DFT results

r2SCAN molecular dynamics gives a recoiling N atom in boron nitride (BN) (F-43m) (PKA bonded to 4 B, 184-atom supercell, 0 K, recoil along [-0.08 -1 -0.75], 33° from the direction to a bonded neighbor, impact parameter 0.4 Å relative to the N atom 2.5 Å ahead) (remark: not checked against measurements) a displacement threshold energy E<sub>d</sub> for creating a stable defect of any kind of 31.1 eV and a minimum recoil energy to create a vacancy–interstitial pair of either the recoiling atom or another atom of 31.1 eV.

r2SCAN molecular dynamics predicts that a recoiling Sb atom in GaSb (F-43m) (bonded to 4 Ga, 144-atom cell at 0 K, kicked along [1 0.08 0.09], 55° from pointing at a bonded neighbour, on a line that passes 1.6 Å from the Ga atom 4.8 Å ahead) (remark: not checked against measurements; the atoms were still rearranging at a trajectory's end) has a displacement threshold energy E<sub>d</sub> for creating a stable defect of any kind of 12.5 eV and a minimum recoil energy to create a vacancy–interstitial pair of either the recoiling atom or another atom of 15.0 eV.